Simulation summary

With vdW-DF3-opt2, we obtain for the (100) surface of tetragonal In5N2P2Sb in I-4m2 (7.8 Å film) an electronic DOS in a window of about ±0.2 eV centered on the Fermi energy of 0.111 states/eV per atom. With LDA, we obtain for monoclinic Mg2Au2Ag3 in C2/m an electronic DOS in a window of about ±0.2 eV centered on the Fermi energy of 0.260 states/eV per atom. With HSEsol, we obtain for monoclinic AgAl in P2_1/m an electronic DOS in a window of about ±0.2 eV centered on the Fermi energy of 0.216 states/eV per atom. With r2SCAN, we obtain for the (001) surface of orthorhombic V2Ru in Cmcm (10.5 Å film) an electronic DOS in a window of about ±0.2 eV centered on the Fermi energy of 0.950 states/eV per atom.